Calculated properties

* monolayer of SnS-type SnSiSe₂ whose upper sublayer holds Si and Se and whose lower sublayer holds Sn and Se, single-domain polarization reversal in a frozen cell, reaction coordinate s = path length in all-atom coordinates: r2SCAN+rVV10 (remark: not checked against measurements) polar displacement of the metals along the armchair axis at s = 2.36 Å -0.15 Å, polar displacement of the metals along the armchair axis at s = 2.85 Å -0.49 Å, polar displacement of the metals along the armchair axis at s = 3.16 Å -0.64 Å